First-principles data

[r²SCAN] amorphous 2:1:2 indium-gallium-zinc oxide, H atom (of a hydroxyl; nearest O at 0.979 and 1.86 Å; its O has In at 2.07 Å (which has 6 O), In at 2.17 Å (5 O)) at interstitial H (charge +1; as a hydroxyl; nearest metals In at 2.5 Å, In at 2.5 Å, In at 2.7 Å, Zn at 3.0 Å and In at 3.3 Å) (remark: such values missed their lab check, which had only other elements; a learned potential made the glass): quadrupole coupling C_Q of ²H = 0.248 MHz, field-gradient asymmetry η = 0.05
[LAK on r2SCAN geometries] amorphous gallium zinc oxide with an atomic Ga:Zn ratio of 2:1, H atom (of a hydroxyl; nearest O at 0.977 and 2.31 Å; its O has Ga at 1.89 Å (which has 4 O), Zn at 2.15 Å (4 O), Zn at 2.15 Å (5 O)) at interstitial H (charge +1; as a hydroxyl; nearest metals Ga at 2.3 Å, Zn at 2.6 Å, Zn at 2.6 Å, Ga at 3.1 Å and Zn at 3.1 Å) (remark: such values missed their lab check, which had only other elements; a learned potential made the glass): quadrupole coupling C_Q of ²H = 0.264 MHz, field-gradient asymmetry η = 0.08
[r²SCAN] InGaZnO4 in the amorphous phase, H atom (neighbours Ga at 1.69 Å (which has 4 O), In at 1.98 Å (4 O); nearest O at 2.40 and 2.48 Å) at an O vacancy holding one H (charge -1; as H on metal; the missing O was bonded to 1 In, 1 Ga and 1 Zn; nearest metals Ga at 1.7 Å, Zn at 1.7 Å, In at 2.4 Å, Ga at 2.6 Å and In at 2.9 Å) (remark: such values missed their lab check, which had only other elements; a learned potential made the glass; it may ionize in a larger cell; metals trap two of the electrons, and in HSE06 such forms are almost never as stable as charge +1): quadrupole coupling C_Q of ²H = 0.072 MHz, field-gradient asymmetry η = 0.17
[HSE06 on r2SCAN geometries] amorphous gallium zinc oxide with an atomic Ga:Zn ratio of 1:5, H atom (of a hydroxyl; nearest O at 1.003 and 1.69 Å; its O has Zn at 1.92 Å (which has 4 O), Zn at 2.08 Å (5 O), Zn at 2.09 Å (4 O)) at interstitial H (charge +1; as a hydroxyl; nearest metals Zn at 2.5 Å, Zn at 2.6 Å, Zn at 2.6 Å, Zn at 2.7 Å and Zn at 2.7 Å) (remark: such values missed their lab check, which had only other elements; a learned potential made the glass; includes a lasting rearrangement of the glass): quadrupole coupling C_Q of ²H = 0.187 MHz, field-gradient asymmetry η = 0.03
[r²SCAN] amorphous In-Zn oxide (In:Zn = 5:1), H atom (neighbours Zn at 1.65 Å (which has 3 O), In at 1.90 Å (5 O); nearest O at 2.66 and 2.86 Å) at an O vacancy holding two H (charge 0; as two H on metals; the missing O was bonded to 2 In and 1 Zn; nearest metals Zn at 2.0 Å, In at 2.2 Å, In at 2.5 Å, Zn at 2.7 Å and In at 3.5 Å) (remark: such values missed their lab check, which had only other elements; a learned potential made the glass; includes a lasting rearrangement of the glass): quadrupole coupling C_Q of ²H = 0.058 MHz, field-gradient asymmetry η = 0.49
[r²SCAN] amorphous gallium zinc oxide with an atomic Ga:Zn ratio of 5:1, H atom (neighbours Ga at 1.56 Å (which has 3 O); nearest O at 2.44 and 2.55 Å) at an O vacancy with one H 2.9 Å away (charge -1; as H on metal; the missing O was bonded to 3 Ga; the metals nearest to the vacant site are Ga at 1.6 Å, Ga at 1.6 Å, Ga at 2.1 Å, Ga at 3.4 Å and Ga at 3.4 Å) (remark: such values missed their lab check, which had only other elements; a learned potential made the glass; metals trap two of the electrons): quadrupole coupling C_Q of ²H = 0.071 MHz, field-gradient asymmetry η = 0.04
[HSE06 on r2SCAN geometries] amorphous indium zinc oxide with an atomic In:Zn ratio of 1:5, H atom (of a hydroxyl; nearest O at 0.999 and 1.61 Å; its O has Zn at 1.99 Å (which has 4 O), Zn at 2.04 Å (4 O), Zn at 2.07 Å (5 O)) at interstitial H (charge +1; as a hydroxyl; nearest metals Zn at 2.3 Å, Zn at 2.4 Å, Zn at 2.6 Å, Zn at 2.7 Å and Zn at 2.8 Å) (remark: such values missed their lab check, which had only other elements; a learned potential made the glass; includes a lasting rearrangement of the glass): quadrupole coupling C_Q of ²H = 0.190 MHz, field-gradient asymmetry η = 0.03
[r²SCAN] amorphous 1:3:2 indium-gallium-zinc oxide, H atom (of a hydroxyl; nearest O at 0.983 and 1.94 Å; its O has Ga at 2.05 Å (which has 3 O), Zn at 2.11 Å (4 O), In at 2.34 Å (6 O)) at interstitial H (charge -1; as a hydroxyl; nearest metals Ga at 2.3 Å, Zn at 2.4 Å, Zn at 2.7 Å, In at 2.8 Å and Ga at 2.8 Å) (remark: such values missed their lab check, which had only other elements; a learned potential made the glass; metals trap two of the electrons, and in HSE06 such forms are almost never as stable as charge +1; includes a lasting rearrangement of the glass): quadrupole coupling C_Q of ²H = 0.240 MHz, field-gradient asymmetry η = 0.07
[LAK on r2SCAN geometries] Ga2O3 in the amorphous phase, H atom (of a hydroxyl; nearest O at 0.967 and 2.06 Å; its O has Ga at 1.87 Å (which has 4 O), Ga at 1.98 Å (5 O)) at interstitial H (charge +1; as a hydroxyl; nearest metals Ga at 2.4 Å, Ga at 2.4 Å, Ga at 2.8 Å, Ga at 3.0 Å and Ga at 3.3 Å) (remark: such values missed their lab check, which had only other elements; a learned potential made the glass): quadrupole coupling C_Q of ²H = 0.290 MHz, field-gradient asymmetry η = 0.08
[LAK on r2SCAN geometries] amorphous indium gallium oxide with an atomic In:Ga ratio of 1:5, H atom (neighbours Ga at 1.61 Å (which has 4 O); nearest O at 2.43 and 2.59 Å) at an O vacancy with two H 3.9 and 4.1 Å away (charge 0; as two H on metals; the missing O was bonded to 3 Ga; the metals nearest to the vacant site are Ga at 2.1 Å, Ga at 2.1 Å, Ga at 2.8 Å, Ga at 2.9 Å and Ga at 2.9 Å) (remark: such values missed their lab check, which had only other elements; a learned potential made the glass; includes a lasting rearrangement of the glass): quadrupole coupling C_Q of ²H = 0.061 MHz, field-gradient asymmetry η = 0.17
[LAK on r2SCAN geometries] amorphous In-Ga oxide (In:Ga = 1:1), H atom (neighbours In at 1.90 Å (which has 4 O), In at 1.94 Å (4 O); nearest O at 2.52 and 2.60 Å) at an O vacancy holding two H (charge 0; as two H on metals; the missing O was bonded to 3 In and 1 Ga; nearest metals In at 1.9 Å, In at 2.1 Å, Ga at 2.4 Å, In at 2.5 Å and In at 3.9 Å) (remark: such values missed their lab check, which had only other elements; a learned potential made the glass): quadrupole coupling C_Q of ²H = 0.049 MHz, field-gradient asymmetry η = 0.24
[r²SCAN] amorphous 5:1:6 indium-gallium-zinc oxide, H atom (neighbours Zn at 1.54 Å (which has 3 O), In at 2.03 Å (4 O); nearest O at 2.34 and 2.77 Å) at an O vacancy with one H 2.6 Å away (charge -1; as H on metal; the missing O was bonded to 2 In and 2 Zn; the metals nearest to the vacant site are In at 1.6 Å, In at 1.9 Å, Zn at 2.6 Å, Zn at 2.7 Å and Zn at 2.9 Å) (remark: such values missed their lab check, which had only other elements; a learned potential made the glass; it may ionize in a larger cell; metals trap two of the electrons, and in HSE06 such forms are almost never as stable as charge +1): quadrupole coupling C_Q of ²H = 0.083 MHz, field-gradient asymmetry η = 0.20